DFT results

r²SCAN run on Zr3Sc5N8 (space group R-3m), B in an interstitial position (B_i) (remark: with one N atom pushed out of its site) finished: binding energy of a single interstitial B atom = -4.75 eV, lattice volume expansion due to a single boron interstitial = 15.1 Å3
MS2 run on Ru7Mo (space group P-6m2), B in an interstitial position (B_i) finished: binding energy of a single interstitial B atom = -0.66 eV, lattice volume expansion due to a single boron interstitial = 8.3 Å3, change in total magnetization of the cell upon insertion of one B atom = 0.00 Bohr magnetons
r²SCAN+rVV10 run on CdHgTeSe (space group R3m), B in an interstitial position (B_i) finished: binding energy of a single interstitial B atom = -2.35 eV, lattice volume expansion due to a single boron interstitial = 5.3 Å3, change in total magnetization of the cell upon insertion of one B atom = 0.00 Bohr magnetons
r²SCAN run on HfPd6Sn (space group P4/mmm), interstitial B finished: binding energy of a single interstitial B atom = -0.39 eV, lattice volume expansion due to a single boron interstitial = 9.2 Å3, change in total magnetization of the cell upon insertion of one B atom = 0.00 Bohr magnetons
r²SCAN run on GaTa2C MAX phase (space group P63/mmc), B in an interstitial position (B_i) finished: binding energy of a single interstitial B atom = -1.08 eV, lattice volume expansion due to a single boron interstitial = -0.8 Å3, change in total magnetization of the cell upon insertion of one B atom = 0.00 Bohr magnetons
r²SCAN run on Ti4GeSi7 (space group I212121), B in an interstitial position (B_i) (remark: sensitive to the k-mesh) finished: binding energy of a single interstitial B atom = -0.70 eV
r²SCAN run on Zr3O (space group R32), B in an interstitial position (B_i) finished: binding energy of a single interstitial B atom = 0.69 eV, lattice volume expansion due to a single boron interstitial = 7.0 Å3, change in total magnetization of the cell upon insertion of one B atom = 0.00 Bohr magnetons
r²SCAN run on CoLa3 (space group Pnma), B in an interstitial position (B_i) finished: binding energy of a single interstitial B atom = -0.38 eV, lattice volume expansion due to a single boron interstitial = 17.7 Å3, change in total magnetization of the cell upon insertion of one B atom = -0.35 Bohr magnetons
r²SCAN run on MnFe6Co (space group R-3m), interstitial B finished: binding energy of a single interstitial B atom = -0.80 eV, lattice volume expansion due to a single boron interstitial = 6.2 Å3, change in total magnetization of the cell upon insertion of one B atom = -1.2 Bohr magnetons
r²SCAN run on V4SiC2 (space group Cmcm), interstitial B finished: binding energy of a single interstitial B atom = -1.77 eV, lattice volume expansion due to a single boron interstitial = 6.6 Å3, change in total magnetization of the cell upon insertion of one B atom = 0.00 Bohr magnetons
r²SCAN run on AlGa6La2 (space group P-3m1), B in an interstitial position (B_i) finished: binding energy of a single interstitial B atom = -1.50 eV, lattice volume expansion due to a single boron interstitial = 12.8 Å3, change in total magnetization of the cell upon insertion of one B atom = 0.00 Bohr magnetons
r²SCAN run on Sc5Si3 (space group P63/mcm), B in an interstitial position (B_i) finished: binding energy of a single interstitial B atom = -0.14 eV, lattice volume expansion due to a single boron interstitial = 6.7 Å3, change in total magnetization of the cell upon insertion of one B atom = 0.00 Bohr magnetons
r²SCAN run on V5SiC2 (space group I4/mcm), B in an interstitial position (B_i) (remark: with one C atom pushed out of its site) finished: binding energy of a single interstitial B atom = -1.51 eV, lattice volume expansion due to a single boron interstitial = 7.2 Å3
r²SCAN+rVV10 run on HgSb2 (space group P-3m1), B in an interstitial position (B_i) (remark: sensitive to the k-mesh) finished: binding energy of a single interstitial B atom = -1.76 eV
r²SCAN run on Dy2FeN3 (space group Immm), interstitial B (remark: may include the filling of a band) finished: binding energy of a single interstitial B atom = -2.12 eV
r²SCAN run on TiSc5N6 (space group C2/m), B in an interstitial position (B_i) finished: binding energy of a single interstitial B atom = -3.71 eV, lattice volume expansion due to a single boron interstitial = 9.2 Å3, change in total magnetization of the cell upon insertion of one B atom = 0.00 Bohr magnetons